YTi2Pd9 (space group P4/mmm, No. 123), neutral point defect V_Pd, Pd-rich / DFT (r2SCAN) / formation energy: 1.55 eV